DFT results

r2SCAN+rVV10, for the best-conducting or the mean polarisation predicts that TbAl2Ge2 [P-3m1] (remark: above a zero of ε1 at 1.39 eV that is too damped to count) has an energy of the lowest-lying plasmon mode for the most conducting or the mean polarization of 15.51 eV.

r²SCAN gives NdAg3Te3 [R-3] (anion: Te) a ΔE_rxn for hydrolytic decomposition yielding H2Te of -0.39 eV per H₂O.

r²SCAN gives the (001) surface of TiTa3B4 [Cm] an E_surf of 3.69 J/m2.

r²SCAN gives Mn2Fe5 [P-1] a bulk modulus of 122 GPa.

r2SCAN+U with the gap of HSE06, with independent particles predicts that ordered inverse spinel manganese orthotitanate has an Im(ñ) of the film at 365 nm of 0.30 and a real part of the film's complex refractive index at 365 nm of 2.56.

r²SCAN gives InAsO3 [Pnma] a cell volume per atom of 12.5 Å³ per atom.

r²SCAN predicts that Sr2TaNb4O9 [P4/mmm] has a mass per unit volume of 6.98 g/cm3, an energy relative to competing phases of 8 meV atom⁻¹, an atomization energy per atom of 6.75 eV/atom and a D(E_F) of 0.14 per eV per atom.

r2SCAN, of the electrons alone, at long wavelengths gives Mg2Nb2O7 [C2/m] a n_max − n_min of 0.128 and a refraction index of 1.874.